First-principles data

aqueous [Sc(C3H2O4)2(H2O)2]⁻, octahedral, singlet, ligand bound by 4 carboxyl O; ligand, in any protonation state: malonate by B3LYP-D4/C-PCM with no outer waters => shortest distance from Sc to a coordinated carboxyl O atom 2.051 angstrom, length of the longest scandium–carboxyl oxygen bond 2.077 angstrom, d_min(Sc–OH2) 2.206 angstrom, max. scandium–water bond length r(Sc–Ow) 2.223 angstrom